formula & symmetry & theory & result & observed \\
\hline
orthorhombic perovskite PaNaO$_{3}$ & - & DFT-r2SCAN & shear modulus G 56 GPa; Young's modulus (Y) 140 GPa & - \\
AuRhS2 & P63/mmc & r2SCAN+rVV10 & crystal density 8.07 g/cc; decomposition energy (negative if stable) -40 meV atom⁻¹; cohesive energy of the solid 4.43 eV/atom & - \\
Nb$_{4}$SnMn$_{3}$Y$_{4}$Ca$_{4}$O$_{24}$ & P1 & DFT-r2SCAN & net magnetization 0.00 Bohr magnetons per atom & - \\
VCrSbO$_{8}$ & C222$_{1}$ & DFT-HSE06 & calculated minimum vertical gap between the valence and conduction bands 2.37 eV; calculated E$_{g}$^SOC 2.37 eV & - \\
Cs3Ca2F7 & I4/mmm & DFT-r2SCAN & crystal density 4.19 g/cc; decomposition energy (negative if stable) 0 meV atom⁻¹; cohesive energy of the solid 4.63 eV/atom & - \\
WB3 & P-6m2 & DFT-r2SCAN & V/N 8.7 Å³ per atom & - \\
NaBaScMoO6 & F-43m & DFT-r2SCAN & formation energy -2.83 eV/atom & - \\
Ni$_{3}$Y & P$\bar{4}$m2 & DFT-r2SCAN & formation energy -0.28 eV/atom & - \\
Sr3GeS & Pnma & DFT-r2SCAN & calculated minimum vertical gap between the valence and conduction bands 0.84 eV & - \\
Zr3Ti3Mo4Te3Se7S10 & P3 & r2SCAN+rVV10 & formation energy -1.19 eV/atom & - \\
MoTeSe & C2/m & r2SCAN+rVV10 & formation energy -0.51 eV/atom & - \\
beryllium aluminium oxide & Pmma & DFT-r2SCAN & crystal density 3.69 g/cc; decomposition energy (negative if stable) 78 meV atom⁻¹; cohesive energy of the solid 6.35 eV/atom & BeAl2O4 (chrysoberyl, Pnma): density 3.7 g/cm³ (mineral specific gravity) \\